LaAuInGa2 (Imm2)
functional: GGA-PBEsol
bulk modulus: 84 GPa

Hf2PtSe2S2Te2 (Cm)
functional: PET-MAD-S 1.6+D3(BJ) (machine-learned potential)
bulk modulus: 35 GPa

CuAlW2O8 (C2/c)
functional: PET-MAD-S 1.6 (machine-learned potential)
bulk modulus: 163 GPa

Fe6MnPdB4 (Amm2)
functional: PET-OMat-S (machine-learned potential)
bulk modulus: 196 GPa

MgZnPtO4 (Imma)
functional: GGA-PBEsol
bulk modulus: 155 GPa

Cu2Ga2Se3Te (C2)
functional: SevenNet-l3i5 (machine-learned potential)
bulk modulus: 58 GPa

CaPdAu4 (F-43m)
functional: HSE
bulk modulus: 109 GPa

Ti2ZnIn (P4/mmm)
functional: GGA-PBEsol
bulk modulus: 115 GPa

Nb6VAl (Cmmm)
functional: GGA-PBEsol
bulk modulus: 175 GPa

KNaBaSn (F-43m)
functional: GGA-PBEsol
bulk modulus: 19 GPa

Al2Sn2Si2O11 (P-1)
functional: SevenNet-0+D3(BJ) (machine-learned potential)
bulk modulus: 37 GPa

In2GaNAs2 (Imm2)
functional: GGA-PBEsol
bulk modulus: 75 GPa

CdAlSbS (R3m)
functional: r²SCAN
bulk modulus: 56 GPa

MgTlBi (F-43m)
functional: PET-OMat-S (machine-learned potential)
bulk modulus: 28 GPa

CuSn2As3 (Cc)
functional: GGA-PBEsol
bulk modulus: 63 GPa

Sc3Pd2Zn (P4/mmm)
functional: HISS
bulk modulus: 101 GPa

ZnCd4In2S8 (I-4m2)
functional: PET-OMAD-S (machine-learned potential)
bulk modulus: 46 GPa

AsTeCl (P63mc)
functional: rev-vdW-DF2
bulk modulus: 30 GPa

In2Ga3P2As3 (R3m)
functional: PET-OMAD-S (machine-learned potential)
bulk modulus: 64 GPa

B3NP2 (Imm2)
functional: GGA-PBEsol
bulk modulus: 208 GPa

Na2ScInI6 (R3)
functional: PET-OMat-S (machine-learned potential)
bulk modulus: 13 GPa

KCu2BiCl6 (R-3)
functional: GGA-PBEsol
bulk modulus: 16 GPa

Cd3Mg2SSe4 (R3m)
functional: SevenNet-l3i5 (machine-learned potential)
bulk modulus: 46 GPa

KAlH2 (Cmcm)
functional: GGA-PBEsol
bulk modulus: 20 GPa

Ga2SbN2As (P3m1)
functional: PET-MAD-S 1.6 (machine-learned potential)
bulk modulus: 85 GPa

LiCdSb (P63mc)
functional: GGA-PBEsol
bulk modulus: 42 GPa

Mg4STe3 (Amm2)
functional: DFT-LDA
bulk modulus: 42 GPa

Hg3AsClI2 (Pm)
functional: PET-MAD-S 1.6 (machine-learned potential)
bulk modulus: 20 GPa

Sc4C2SSe (P-6m2)
functional: PET-OMAD-S (machine-learned potential)
bulk modulus: 119 GPa

Au6Bi3Te2Se (Cm)
functional: GGA-PBEsol
bulk modulus: 82 GPa

Ba3Sr3As4P2 (P-62m)
functional: GGA-PBEsol
bulk modulus: 42 GPa

InGa3AsBi3 (Amm2)
functional: GGA-PBEsol
bulk modulus: 44 GPa